Simulation summary

With RPBE ΔSCF on r²SCAN+rVV10 geometries, we obtain for an F atom (in C5HF6O2; bonded to C; one of 6 alike) of reacted hexafluoroacetylacetone (enol) (split into C5HF6O2 (on Mo) and H (on O)) on Mo(110) with half a monolayer of O adsorbed at three-fold hollows in a (2×1) pattern (adsorption density 0.89 nm⁻²) (remark: not checked against measurements; other products may be lower) a core-level F 1s binding-energy shift (relative to F bonded to C in gaseous Hhfac, a mean over 6 such atoms, after adding the adsorbate-free surface's work function) of -2.46 eV.
Calculations on an F atom (in F4W; bonded to W; F-W 1.85 Å) of the adsorbed product of the step WF5* → WF4* + F* (earlier: WF6 dissociates at its bond to F) on bare monoclinic HfO2(-111) (coverage 0.76 per nm²) with PBEsol ΔSCF on r²SCAN+rVV10 geometries (remark: not checked against measurements; the product may have lower forms; less sure, as electrons probably drifted into a level that the hole pulls down) yield a F 1s binding energy minus that of F bonded to W in gaseous WF$_6$ of -2.69 eV.